An O atom (neighbours Ga at 1.85 Å (which has 4 O), In at 2.11 Å (5 O), In at 2.13 Å (5 O); 2.42 Å from the defect) at an O vacancy (charge +2; the missing O was bonded to 1 In, 1 Ga and 2 Zn; nearest metals Ga at 2.2 Å, In at 2.4 Å, Zn at 2.7 Å, Zn at 2.9 Å and Ga at 3.3 Å) in amorphous InGaZnO₄ quenched at 270 K/ps (broadened by 1 eV, energy scale aligned to the experimental peak of ZnO) was studied in LAK with a full core hole on r2SCAN geometries (remark: such values missed their lab check; a learned potential made the glass), where its O K-edge onset energy (σ = 0.25 Mb) equals 531.45 eV, its E_centroid (O K-edge XAS, 528–548 eV) equals 538.15 eV, its 1st peak energy in O K-XANES (of 3 peaks) equals 532.4 eV, its E_peak (O K-edge XAS, 2nd of 3 peaks) equals 534.0 eV and its O K-edge XAS peak energy E_peak (3rd of 3) equals 538.8 eV.